First-principles data

chalcopyrite AgInS2 by DFT (r2SCAN) => C11 70.9 GPa, C12 53.6 GPa, C13 53.5 GPa, C33 69.2 GPa, C44 20.8 GPa, C66 23.1 GPa
C3H5CdNO2S (space group P212121, orthorhombic) by r2SCAN+rVV10 and r2SCAN => C11 69.1 GPa, C12 30.1 GPa, C13 18.5 GPa, C22 74.4 GPa, C23 21.1 GPa, C33 51.4 GPa